First-principles data

[DFT (LDA)] β-GaS: hole effective mass (harmonic mean over directions) = 0.350 m0